Simulation summary

PBE gives MnP-type platinum silicide a DOS within ~0.4 eV of E_F of 0.263 states/eV per atom.
PBE predicts that As-site Ge (Ge_As) in hexagonal Hf₃As₂S₃ [No. 189] (1 in 6) has a DOS within ~0.4 eV of E_F of 0.233 states/eV per atom.